With r2SCAN on HSE06 geometries, we obtain for Zn on Si's site in beta-Si3N4 (space group P63/m) (charge 0, spin 1, about Cs symmetry, nucleus: N with 2 Si at 1.73 Å and 1 Zn at 1.99 Å, 3.05 Å from the atom with the most spin) (remark: in a test radical the isotropic part was over 25% off the all-electron value) an isotropic ¹⁴N hyperfine coupling a of 16.9 MHz and an axial ¹⁴N hyperfine coupling b (A∥ = a + 2b) of 13.5 MHz. Calculations on Ge on N's site in wurtzite AlN (space group P63mc) (charge +2, spin 3/2, about C3v symmetry, nucleus: N with 4 Al at 1.84 to 1.90 Å, 3.37 Å from the atom with the most spin, mean of 3 alike) with r2SCAN on HSE06 geometries (remark: in a test radical the isotropic part was over 25% off the all-electron value) yield an isotropic ¹⁴N hyperfine coupling a of 2.86 MHz and an axial ¹⁴N hyperfine coupling b (A∥ = a + 2b) of 0.97 MHz. Calculations on a titanium interstitial defect (Ti_i) in GaN (gallium(III) nitride) (charge +2, spin 1, about C3v symmetry, nucleus: N with 4 Ga at 1.91 to 1.95 Å, 4.14 Å from the atom with the most spin, mean of 3 alike) with r2SCAN on HSE06 geometries (remark: in a test radical the isotropic part was over 25% off the all-electron value) yield an isotropic ¹⁴N hyperfine coupling a of 1.82 MHz and an axial ¹⁴N hyperfine coupling b (A∥ = a + 2b) of 0.14 MHz. Calculations on Al on Si's site next to a vacancy of O in Si2N2O (space group Cmc21) (charge 0, spin 1/2, about C1 symmetry, nucleus: N with 3 Si at 1.71 to 1.74 Å, 1.71 Å from the atom with the most spin, the 3rd highest in isotropic coupling's size of 3 such) with r2SCAN on HSE06 geometries (remark: this charge is never the stable one; in a test radical the isotropic part was over 25% off the all-electron value) yield an isotropic ¹⁴N hyperfine coupling a of 19.4 MHz and an axial ¹⁴N hyperfine coupling b (A∥ = a + 2b) of 3.90 MHz.